Calculated properties

transition-state theory on rev-vdW-DF2//r2SCAN+rVV10 gives the reaction O-H* + HfCl4 → O-HfCl3* + HCl at a full inhibitor layer of HCOOH (bound by HCOOH + OH* → CHO2* + H2O; 4.1 per nm²), less one molecule per cell, on amorphous SiO2 with 4.1 OH per nm² (1.45 nm² cell, gas at 10 Pa) (remark: not checked against measurements; one patch of a glass that a learned potential made; the slab has a lower form; with estimated vibrations) an Arrhenius activation energy Ea with the adsorbed state as initial state, T = 250 °C of 0.61 eV, a decadic logarithm of the rate coefficient in s⁻¹ for reaction out of the adsorbed state at 250 °C of 7.3, a log10 of the reverse rate constant in s⁻¹ at 250 °C of 10.4, an EA (Arrhenius) for volatile product desorption at 250 °C of 0.28 eV, a log10 k_des (k_des in s⁻¹) for the gaseous product at 250 °C of 12.9 and a log10 of the reaction probability at 250 °C of -1.9.

transition-state theory on r2SCAN+rVV10 predicts that the reaction N-H* + Ru(tmm)(CO)3 → N-Ru(CO)3(tmm·H)* (Ru(tmm)(CO)3 = tricarbonyl(trimethylenemethane)ruthenium) at a full inhibitor layer of dichlorodimethylsilane (bound by SiMe2Cl2 + H* → SiC2H6Cl* + HCl; 2.6 per nm²) on amorphous Si3N4 with 4.3 NH2 and 4.3 NH per 100 Å² of surface (1.16 nm² cell, gas at 10 Pa) (remark: not checked against measurements; from a constrained structure, not a true saddle; its edge-sharing tetrahedra may be unusually reactive; one patch of a glass that a learned potential made; the slab has a lower form; with estimated vibrations) has an Arrhenius activation energy Ea with the adsorbed state as initial state, T = 250 °C of 2.60 eV, a log10(ν / s⁻¹) of the reaction out of the adsorbed state at 250 °C of 13.2, a decadic logarithm of the rate coefficient in s⁻¹ for reaction out of the adsorbed state at 250 °C of -11.9, a log10 of the reverse rate constant in s⁻¹ at 250 °C of 12.4 and a log₁₀ of the forward reaction rate per surface site (s⁻¹) at 250 °C, back reaction ignored of -21.1.

transition-state theory on optB88-vdW//r2SCAN+rVV10 gives the reaction O-H* + Mo(NMe2)4 → O-Mo(NMe2)3* + HNMe2 (Mo(NMe2)4 = tetrakis(dimethylamido)molybdenum) at a full inhibitor layer of (dimethylamino)trimethylsilane (bound by SiMe3(NMe2) + H* → SiC3H9* + C2H7N; 2.7 per nm²), less one molecule per cell, on amorphous Al2O3 film surface with an areal OH density of 7.2/nm² (1.11 nm² cell, gas at 10 Pa) (remark: not checked against measurements; its electronic state is in doubt; one patch of a glass that a learned potential made; the slab has a lower form; with estimated vibrations) an Arrhenius activation energy Ea with the adsorbed state as initial state, T = 250 °C of 1.10 eV, a decadic logarithm of the rate coefficient in s⁻¹ for reaction out of the adsorbed state at 250 °C of -0.4, a log10 of the reverse rate constant in s⁻¹ at 250 °C of 6.3 and a log10 of the reaction probability at 250 °C of -8.7.

transition-state theory on rev-vdW-DF2//r2SCAN+rVV10 gives the reaction HfCp(NMe2)3 → C11H22HfN3* + H* (by C-H scission; HfCp(NMe2)3 = (cyclopentadienyl)tris(dimethylamido)hafnium) at a full inhibitor layer of iodoethane (bound by EtI → C2H4* + I* + ½ H2; 2.5 per nm²), less one molecule per cell, on clean (0001) surface of ruthenium (1.57 nm² cell, gas at 10 Pa) (remark: not checked against measurements; with estimated vibrations) an Arrhenius activation energy Ea with the adsorbed state as initial state, T = 250 °C of 0.96 eV, a decadic logarithm of the rate coefficient in s⁻¹ for reaction out of the adsorbed state at 250 °C of 3.9, a log10 of the reverse rate constant in s⁻¹ at 250 °C of 7.4 and a log10 of the reaction probability at 250 °C of -1.9.

transition-state theory on optB88-vdW//r2SCAN+rVV10 gives the reaction RuO4 → RuO3* + O* at a full inhibitor layer of pivalic acid (bound by tBuCOOH → C5H9O2* + ½ H2; 3.4 per nm²), less one molecule per cell, on clean (111) surface of copper (1.48 nm² cell, gas at 10 Pa) (remark: not checked against measurements; the inhibitors move aside, over an unknown barrier; with estimated vibrations) an Arrhenius activation energy Ea with the adsorbed state as initial state, T = 250 °C of 0.95 eV, a decadic logarithm of the rate coefficient in s⁻¹ for reaction out of the adsorbed state at 250 °C of 4.0, a log10 of the reverse rate constant in s⁻¹ at 250 °C of 10.9 and a log₁₀ of the forward reaction rate per surface site (s⁻¹) at 250 °C, back reaction ignored of 3.8.

transition-state theory on rev-vdW-DF2//r2SCAN+rVV10 predicts that the reaction O-H* + SiMe3(NMe2) → O-SiMe3* + HNMe2 (SiMe3(NMe2) = (dimethylamino)trimethylsilane) on amorphous HfO2 film surface with an areal OH density of 6.7/nm² (1.19 nm² cell, gas at 10 Pa) (remark: this method missed its lab check on sticking probabilities; one patch of a glass that a learned potential made) has an Arrhenius activation energy Ea with the adsorbed state as initial state, T = 250 °C of 0.61 eV, a decadic logarithm of the rate coefficient in s⁻¹ for reaction out of the adsorbed state at 250 °C of 6.0, a log10 of the reverse rate constant in s⁻¹ at 250 °C of 3.5 and a log10 of the reaction probability at 250 °C of -6.1.

transition-state theory on optB88-vdW//r2SCAN+rVV10 predicts that the reaction Hf(NMe2)4 → C8H23HfN4* + H* (by C-H scission; Hf(NMe2)4 = tetrakis(dimethylamido)hafnium) at a full inhibitor layer of 1,2-ethanedithiol (bound by ethanedithiol → C2H4* + 2 S* + H2; 2.0 per nm²) on clean (110) surface of tungsten (1.48 nm² cell, gas at 10 Pa) (remark: not checked against measurements; the inhibitors move aside, over an unknown barrier; with estimated vibrations) has an Arrhenius activation energy Ea with the adsorbed state as initial state, T = 250 °C of 0.36 eV, a decadic logarithm of the rate coefficient in s⁻¹ for reaction out of the adsorbed state at 250 °C of 9.6, a log10 of the reverse rate constant in s⁻¹ at 250 °C of 8.1 and a log10 of the reaction probability at 250 °C of -2.6.

transition-state theory on optB88-vdW//r2SCAN+rVV10 gives the reaction Hf(NMe2)4 → C8H23HfN4* + H* (by C-H scission; Hf(NMe2)4 = tetrakis(dimethylamido)hafnium) at a full inhibitor layer of acetylacetone (enol) (bound by Hacac → C5H7O2* + ½ H2; 2.4 per nm²), less one molecule per cell, on clean (111) surface of platinum (1.67 nm² cell, gas at 10 Pa) (remark: not checked against measurements; with estimated vibrations) an Arrhenius activation energy Ea with the adsorbed state as initial state, T = 250 °C of 0.29 eV, a decadic logarithm of the rate coefficient in s⁻¹ for reaction out of the adsorbed state at 250 °C of 6.4, a log10 of the reverse rate constant in s⁻¹ at 250 °C of 6.9 and a log10 of the reaction probability at 250 °C of -0.8.